Mg<sub>4</sub>Zn<sub>2</sub>In intermetallic (R-3m) / GGA-PBEsol / volume per atom: 20.5 Å3/atom